the gas-phase silylation MoF6 + SiH4 → Mo(SiH3)F5 + HF; ωB97X-D3(BJ); length of the newly formed Mo–Si bond in the first product 2.53 Å; Mayer's bond order for the new molybdenum-silicon bond in the first-listed product 0.88; q$_{Hirshfeld}$(Mo) in product 1 0.95 e; length of the newly formed H–F bond in the second product 0.93 Å; Mayer bond order of the new H-F bond in the second product 0.97
gas-phase formation of MoO(SiCl$_{3}$)Cl$_{2}$ and HCl from MoOCl$_{3}$ and SiHCl$_{3}$ by silylation; ωB97X-D3(BJ); length of the newly formed Mo–Si bond in the first product 2.47 Å; Mayer's bond order for the new molybdenum-silicon bond in the first-listed product 0.96; q$_{Hirshfeld}$(Mo) in product 1 0.63 e; length of the newly formed H–Cl bond in the second product 1.28 Å; Mayer bond order of the new H-Cl bond in the second product 0.99
the gas-phase silylation Mo((CH3)3CN)2(N(CH3)2)2 + Si2H6 → Mo((CH3)3CN)2(N(CH3)2)(SiH3) + SiH3N(CH3)2; ωB97X-D3(BJ); length of the newly formed Mo–Si bond in the first product 2.52 Å; Mayer's bond order for the new molybdenum-silicon bond in the first-listed product 0.92; q$_{Hirshfeld}$(Mo) in product 1 0.61 e; length of the newly formed Si–N bond in the second product 1.72 Å; Mayer bond order of the new Si-N bond in the second product 1.11; Hirshfeld (stockholder) charge on the second product's Si atom 0.34 e
gas-phase formation of Mo(SiH$_{3}$)F$_{5}$ and SiH$_{3}$F from MoF$_{6}$ and Si$_{2}$H$_{6}$ by silylation; ωB97X-D3(BJ); length of the newly formed Mo–Si bond in the first product 2.53 Å; Mayer's bond order for the new molybdenum-silicon bond in the first-listed product 0.88; q$_{Hirshfeld}$(Mo) in product 1 0.95 e; length of the newly formed Si–F bond in the second product 1.61 Å; Mayer bond order of the new Si-F bond in the second product 1.06; Hirshfeld (stockholder) charge on the second product's Si atom 0.43 e